PuGe3 (111) [Pm-3m], 9.7 Å film
functional: r²SCAN
remark: not the ground state
net moment: 1.31 μB/atom

Pb3O4 [Pbam], substitutional Pd on the Pb site (PdPb) (site 1 of 2), 1 in 12
functional: DD-r²SCANH
calculated widest gap near the Fermi level: 1.993 eV
calculated gap between filled and empty levels: 1.993 eV
experiment: undoped Pb3O4 (red lead, P42/mbc): band gap 2.14 eV

Pt2Cu5Zn [Pbam], substitutional Mn on the Cu site (MnCu) (site 3 of 3), 1 in 20
functional: vdW-DF2
density of states within about 0.4 eV of the Fermi level: 0.243 states/eV per atom
spin polarisation near the Fermi level: -7.84 %
net spin moment of the cell: 4.334 μB
largest spin moment on one atom: 3.655 μB

Ti3TaMo8 [Immm], substitutional Pb on the Mo site (PbMo) (next to 9 Mo, 2 Ta and 3 Ti), 1 in 24
functional: r²SCAN+rVV10
density of states within about 0.4 eV of the Fermi level: 0.711 states/eV per atom